Calculated properties

a-HfO₂ terminated by OH at an areal density of 6.7 nm⁻², band of the bend of OH bonded to two Hf (the 3rd highest in wavenumber of 5 such; 2 modes per cell) at the reacting site after the step O-H* + O-HfCl3* → (O)2HfCl2* + HCl (earlier: HfCl4 binds at O-H and loses Cl as HCl), 1.2 nm² cell by r2SCAN+rVV10 (remark: such values missed their lab check in r2SCAN+rVV10; one small patch, and a learned potential made the glass; the product may have lower forms) -> harmonic freq. (intensity-weighted avg.) 795 cm-1, harmonic vibrational frequency upon H-to-D isotopic substitution 599 cm-1
adsorbate-free Ir(111), C atom (bonded to 2 H, and to 2 Ir of the surface) of intact adsorbed CH2, coverage 0.98 per nm² by RPBE ΔSCF on r2SCAN+rVV10 geometries (remark: at best metastable, as a reacted form is lower) -> C 1s binding energy (referenced to the Fermi level, calibrated to one measured line) 283.09 eV
alpha-Al₂O₃, Zn-Mg pair (Zn_Al–Mg_Al), in its lowest form at each charge by HSE06 (remark: not checked against measurements) -> trace of the relaxation volume tensor for q = -1, EF at the VBM 9.1 Å3, relaxation volume (charge state -1, electron reservoir at the CBM) 0.9 Å3
rock salt-type AlN:Sr,Zr (8.33% Sr, 8.33% Zr, relative to all cations), stress-free, one quasi-random Al40Sr4Zr4N48 cell by r2SCAN+rVV10 (remark: not checked against measurements) -> unit-cell parameter a 4.246 Å
a-Zr₂Al₂O₇, one N2 molecule, at one cell's bottleneck, in a ring of 1 Al, 3 Zr and 4 O atoms, centred 1.84 Å from the nearest atom of the undisturbed glass, closest contact N to O 2.18 Å by r2SCAN+rVV10 (remark: not checked against measurements; a learned potential made the glass; bonds of the glass change; for the intact gas, which may also react with the glass; the gas is partly an ion, which semilocal DFT favours; the barrier is only a lower bound for its path; a lower path may be missing) -> permeation energy barrier ΔE_perm (top of the easiest pathway through the glass, with the free gas as zero) 4.84 eV, bottleneck energy of the easiest diffusion path through the glass, relative to the most stable site 3.76 eV, permeation-barrier zero-point correction ΔE_ZPE 0.08 eV
α-quartz O₂Si, vacancy-C pair (Va_O–C_O), net spin 1 μB at charge +1 and 2 μB at charge 0 by HSE06 (remark: the spin is unsure; a lower electronic state was found; the carrier changes its orbital on the way; from an extrapolated curve; such barriers missed their lab check, and real ones can be far lower) -> electron capture barrier Eb (classical, CCD, initial charge state q = +1) 0.09 eV, classical h⁺ capture barrier (CCD curve crossing, q_initial = 0) 0.40 eV
adsorbate-free Co(0001), surface Co atom (bonded to H and 9 Co; level with the adsorbate-free surface's top heavy atom; one of 3 alike) beside reacted AlHMe2 (split into CH3Al (on Co), H (on Co) and CH3 (on Co)), coverage 1.19 per nm² by r2SCAN ΔSCF on r2SCAN+rVV10 geometries (remark: its lab check passed, but had no case like this; its calibration, in a metal, may not carry over; other products may be lower; about the mean of a spin-split line) -> Co 2p3/2 binding energy (referenced to the Fermi level, calibrated to one measured line) 778.35 eV
Ga single atom on a free-standing 1H-MoSe₂ monolayer with a single O-for-Se substitution in the top Se layer by rev-vdW-DF2 on r2SCAN+rVV10 geometries (remark: the same calculation in r2SCAN+rVV10 missed its lab check) -> binding energy at the most stable site, relative to the free atom (positive = bound) 1.68 eV, transition-state energy relative to the isolated atom, for passage through the sheet 2.15 eV, most favourable site energy, adatom on the perfect sheet taken as zero -0.55 eV, energy difference between the penetration transition state and an adatom on the pristine sheet, positive if the transition state is higher 3.28 eV
amorphous In-Ga oxide (In:Ga = 3:1), O atom (bonded to 2 In and 2 Ga at 1.98 to 2.24 Å), defect-free, quenched sample 7 by r2SCAN (remark: such values missed their lab check; a learned potential made the glass) -> ¹⁷O quadrupolar coupling constant C_Q -2.63 MHz, quadrupolar asymmetry parameter ηQ 0.72
reaction Sc(MeCp)3(g) + SiHCl3(g) → ScSi(s) + 3 cyclo[C(CH2)CHCHCHCH](g) + 1/2 H2(g) + 3 HCl(g) by ωB97M(2) with measured sublimation enthalpies and rev-vdW-DF2's formation energy of the solid (remark: the same calculation in ωB97M-V missed its lab check) -> enthalpy change of the reaction at 298 K 7.82 eV
ordered Sc₀.₁₂₅Al₀.₈₇₅N (Cm), Sr-on-Sc substitution (Sr_Sc), an ordered alloy by HSE06 (remark: not checked against measurements) -> zero-phonon line energy E_ZPL for capture of an electron by the defect with charge 0 3.71 eV, lattice reorganization energy λ (e⁻ capture, initial q = 0) 0.83 eV, average phonon energy for electron capture in charge state 0 71 meV, lower-bound Huang-Rhys factor for capture of an electron by the defect with charge 0 11.8, configuration-coordinate crossing-point barrier for electron capture by the 0 charge state 2.47 eV, peak emission energy Eem for electron capture at charge 0 (if radiative) 2.87 eV
otherwise adsorbate-free InP(110) surface, reaction Ga(CH3)2* → GaCH3* + CH3* (decomposition of an adsorbed fragment; the group's CH3 moves to a surface In atom that is bonded to its site, and its Ga atom bonds to a surface P atom that is two bonds from its site) at two bonded surface atoms (In-CH3 and P-Ga(CH3)2), 1.47 nm² cell by r2SCAN+rVV10 -> net Bader charge of the reacting P atom at the saddle point -1.02 e, net Bader charge of the reacting In atom at the saddle point 0.99 e, net Bader charge of the reacting Ga atom at the saddle point 1.11 e, net Bader charge of the reacting C atom at the saddle point -0.49 e
one Cs adatom on free-standing monolayer 1H-MoS₂ with one Mo replaced by Nb by HSE06+rVV10 on r2SCAN+rVV10 geometries (remark: the same calculation in r2SCAN+rVV10 missed its lab check) -> binding energy at the most stable site, relative to the free atom (positive = bound) 4.12 eV, transition-state energy relative to the isolated atom, for passage through the sheet 10.74 eV, most favourable site energy, adatom on the perfect sheet taken as zero -1.94 eV, energy difference between the penetration transition state and an adatom on the pristine sheet, positive if the transition state is higher 12.92 eV
the transition state of the gas-phase protolysis Pt(CH3)2CpCl + HCl → Pt(CH3)CpCl2 + CH4, singlet path, step 2 of 2 by ωB97X-D3(BJ) -> hydrogen–carbon distance for the bond that the reaction forms 1.12 Å, Mayer bond order for the hydrogen–carbon bond established in the course of the reaction 0.81
a bilayer of SnSSe (S-Sn-Se from the bottom) on PtSe2 in AbC BcA stacking, sites lettered from the bottom, anions in capitals, strained to a common lattice by LDA (remark: not checked against measurements) -> valence band edge Ev relative to the vacuum above the top surface -5.515 eV, energy of the conduction band bottom with the top-side vacuum level set to zero -5.285 eV
wurtzite GaN (P6₃mc), Mo-on-Ga substitution (Mo_Ga), charge +1, spin 1, about C3v symmetry, nucleus: N with 4 Ga at 1.93 to 1.96 Å, 4.49 Å from the atom with the most spin, mean of 6 alike by HSE06 -> isotropic part of the nitrogen-14 hyperfine tensor 0.47 MHz, axial part b of the ¹⁴N hyperfine interaction (A∥ = a_iso + 2b) 0.10 MHz, ¹⁴N nuclear quadrupole coupling constant -0.08 MHz, N↑ − N↓ in the atom's Voronoi cell 0.003 electrons, p contribution to the site's PAW-sphere spin magnetisation 0.001 electrons
an extra O atom in amorphous TiB2, mean over cells by r2SCAN on a learned potential's geometries (remark: an unconverged hop may be higher; a lower path may have been missed; a learned potential made the glass) -> mean jump length a along the easiest percolation path 1.3 Å
YAl3N4 (Cm), Pt on Al's site, an ordered alloy, on the 2a site with 4 N neighbours at a mean 1.95 Å by HSE06 -> shortest Pt–N bond length, q = 0 1.98 Å, Pt displacement from the ideal lattice site, charge state 0 0.29 Å, shortest Pt–N bond length, q = -1 1.98 Å, Pt displacement from the ideal lattice site, charge state -1 0.62 Å, shortest Pt–N bond length, q = -2 2.09 Å, Pt displacement from the ideal lattice site, charge state -2 0.70 Å
a-Ta₃N₅, reaction Ta-N + NH3 → Ta-NH2 + H-N of one molecule with one Ta-N bond, at one 2.2 Å bond picked for a low transition state and for a low product, with the attacked Ta bonded to 6 N, and the leaving N to 3 Ta at angles of 94° and 172° to the bond by rev-vdW-DF2 on r2SCAN+rVV10 geometries (remark: barely checked against measurements; a learned potential made the glass; other bonds change too; probably about 0.2 eV too low, to judge by coupled cluster on molecules; the search is unsure in glasses with a metal; next to no barrier is left with zero-point energy; the attacked bond doesn't fully break) -> barrier height from the molecule's lowest-energy configuration adjacent to the bond 0.03 eV
polar orthorhombic Hf₀.₅Zr₀.₅O₂ (space group Pca2₁), (101) film at -3% biaxial strain, one quasi-random Hf16Zr16O64 cell, uniform polarization reversal through the tetragonal structure by HSE06 on r2SCAN+rVV10 geometries (remark: not checked against measurements) -> activation barrier for ferroelectric switching 40.1 meV per formula unit
one scandium atom incorporated on the cobalt sublattice of CoAl at 2.1 Å below the Al/Co-terminated (110) face by r2SCAN+rVV10 on rescaled rev-vdW-DF2 geometries (remark: the same calculation in rev-vdW-DF2 missed its lab check on pure metals; the slab may have a lower magnetic state; run without spin, though it may be magnetic) -> Sc_Co defect formation energy (μ_Sc from solid Sc, μ_Co from ferromagnetic bulk Co) 1.06 eV, energy of the impurity at this site relative to the same kind of site 4.1 Å deep (negative means more stable here) -1.37 eV
ordered PbZr₀.₅Ti₀.₅O₃ (R3m), Ag-on-Zr substitution (Ag_Zr) by G0W0@r2SCAN + r2SCAN relaxation energies (remark: less sure for a partly filled d or f shell; the host's gap is unsure; not converged with the cell's size; not checked against measurements) -> ε(0/−) − Ev 0.60 eV, ε(−/2−) − Ev 1.01 eV, ε(2−/3−) − Ev 1.13 eV
B20 RuSi, Ag interstitial (Agᵢ) by DD-RSH-CAM (remark: an unsure finite-size correction; a lower state may be missing; the guest may have taken a host atom's site; a charge may not be stable; this method missed its lab check on levels) -> zero-phonon line (ZPL) for hole capture at q = 0 0.27 eV
surface reaction CH₃OH(ads) → CH₃O(ads) + H(ads) on Cp-covered Rh(111) (1.9 Cp nm⁻²), 1.57 nm² cell by r2SCAN+rVV10//rev-vdW-DF2 (remark: the same calculation in rev-vdW-DF2 missed its lab check on clean surfaces' barriers; the slab's lower magnetic state isn't used; it binds differently on the clean surface; the clean surface's cell may differ in width) -> change in transition-state energy from the clean surface, with both energies relative to the gas -0.03 eV